DFT results

r2SCAN gives LaCu$_{6}$Zn$_{6}$ in Immm a C$_{44}$ of 21.1 GPa, a C$_{55}$ of 14.5 GPa and a C$_{66}$ of 8.7 GPa.
r2SCAN gives EuBCO (Ba$_{2}$EuCu$_{3}$O$_{7}$) a C$_{11}$ of 230 GPa, a C$_{12}$ of 119 GPa, a C$_{13}$ of 69.4 GPa, a C$_{22}$ of 258 GPa, a C$_{23}$ of 67.0 GPa and a C$_{33}$ of 163 GPa.
r2SCAN+U predicts that La$_{3}$YFe$_{4}$O$_{12}$ in Pm has a C$_{44}$ of 103 GPa, a C$_{55}$ of 77.9 GPa, a C$_{66}$ of 91.3 GPa, a C$_{15}$ of 5.4 GPa, a C$_{25}$ of -0.9 GPa and a C$_{35}$ of 1.1 GPa.
r2SCAN+rVV10 gives ordered Mg$_{0.5}$Zn$_{0.5}$Se in Pmn2$_{1}$ a C$_{44}$ of 31.9 GPa, a C$_{55}$ of 30.8 GPa and a C$_{66}$ of 12.7 GPa.
r2SCAN gives Ca$_{2}$AgSn in Fm-3m (remark: elastically unstable) a C$_{11}$ of 38.4 GPa, a C$_{12}$ of 46.7 GPa and a C$_{44}$ of 35.4 GPa.
r2SCAN predicts that NaAg$_{3}$O$_{2}$ in Ibam has a C$_{44}$ of 18.7 GPa, a C$_{55}$ of 10.4 GPa and a C$_{66}$ of 14.8 GPa.
r2SCAN gives LuMoO4Br in P-1 a C$_{11}$ of 105 GPa, a C$_{12}$ of 31.1 GPa, a C$_{13}$ of 40.4 GPa, a C$_{22}$ of 142 GPa, a C$_{23}$ of 27.5 GPa and a C$_{33}$ of 123 GPa.
r2SCAN predicts that LaIr$_{2}$In$_{7}$ in I4/mmm has a C$_{11}$ of 142 GPa, a C$_{12}$ of 50.1 GPa, a C$_{13}$ of 60.0 GPa, a C$_{33}$ of 124 GPa, a C$_{44}$ of 35.7 GPa and a C$_{66}$ of 40.2 GPa.
r2SCAN gives Mg$_{4}$IrPt$_{3}$ in P4/mmm a C$_{11}$ of 248 GPa, a C$_{12}$ of 54.3 GPa, a C$_{13}$ of 124 GPa, a C$_{33}$ of 177 GPa, a C$_{44}$ of 95.1 GPa and a C$_{66}$ of 30.6 GPa.
r2SCAN+U gives SrAg$_{2}$FeF$_{8}$ in P2/m a C$_{11}$ of 39.9 GPa, a C$_{12}$ of 41.8 GPa, a C$_{13}$ of 23.0 GPa, a C$_{22}$ of 149 GPa, a C$_{23}$ of 42.9 GPa and a C$_{33}$ of 81.5 GPa.
r2SCAN predicts that Y$_{6}$RhP$_{2}$S$_{3}$ in C2/m has a C$_{46}$ of -7.7 GPa.
r2SCAN gives Y$_{2}$VGa$_{6}$ in P-3m1 a C$_{11}$ of 143 GPa, a C$_{12}$ of 51.0 GPa, a C$_{13}$ of 61.1 GPa, a C$_{33}$ of 148 GPa, a C$_{44}$ of 52.9 GPa and a C$_{14}$ of 3.7 GPa.
r2SCAN+U predicts that Pb2CrF7 in P21/c has a C$_{46}$ of -0.4 GPa.
r2SCAN predicts that Ta$_{2}$NbMo in Fm-3m has a C$_{11}$ of 312 GPa, a C$_{12}$ of 163 GPa and a C$_{44}$ of 38.6 GPa.
r2SCAN predicts that Li$_{8}$NbO$_{6}$ in P-1 has a C$_{44}$ of 90.4 GPa, a C$_{55}$ of 65.6 GPa, a C$_{66}$ of 65.3 GPa, a C$_{14}$ of -5.5 GPa, a C$_{15}$ of 14.3 GPa and a C$_{16}$ of 0.2 GPa.
r2SCAN predicts that IrSi$_{3}$P$_{3}$ in P1 has a C$_{44}$ of 125 GPa, a C$_{55}$ of 130 GPa, a C$_{66}$ of 136 GPa, a C$_{14}$ of 12.6 GPa, a C$_{15}$ of -10.6 GPa and a C$_{16}$ of 13.1 GPa.